Calculated properties

Task: estimate the PET-OMAD-S (machine-learned potential) result for HfTa2C2 [Immm].
Answer: volume 13.4 Å³/atom